Simulation summary

Formula; Symmetry; Case; Method; Isotropic ¹³C hyperfine coupling constant [MHz]; Dipolar part of the ¹³C hyperfine interaction, (A∥ − A_iso)/2 [MHz]; Voronoi atomic spin population ρ [electrons]
C; Fd-3m; point defect Cu_C, charge 0, spin 3/2, about Td symmetry, nucleus: C with 4 C at 1.53 to 1.55 Å, 3.92 Å from the atom with the most spin, mean of 12 alike; DD-PBE0 on HSE06 geometries; 8.84; 1.51; 0.032
4H-SiC; P63mc; point defect Mg_Si, 4H polytype, charge +1, spin 3/2, on the quasi-cubic site of Si, about C3v symmetry, nucleus: C with 4 Si at 1.90 to 1.92 Å, 3.15 Å from the atom with the most spin; DD-PBE0 on HSE06 geometries; 2.08; -1.01; 0.063